DFT results

## Cs4Y2O4(O2) [C2/m]
r²SCAN results
hole mass (at 5° from [10−1]): 0.84 m_e
hole mass (along [101]): 4.5 m_e
hole mass (along b): 36 m_e

## Gd2Ge2O7 [P41212]
r²SCAN results
field gradient Vzz (Gd): 13.9 ×10²¹ V/m²
field gradient's asymmetry (Gd): 0.96
quadrupole coupling size (Gd): 427 MHz
highest NQR line (Gd): 244 MHz
field gradient Vzz (Ge): -7.99 ×10²¹ V/m²
field gradient's asymmetry (Ge): 0.58

## Ni$_{2}$PdF$_{8}$ [C2/m, No. 12]
r²SCAN+U results
volume: 11.6 Å³ per atom

## ZnWF$_{6}$ [R$\bar{3}$, No. 148]
r²SCAN+U results
energy above hull: 0.0 meV/atom
density: 5.71 g/cm³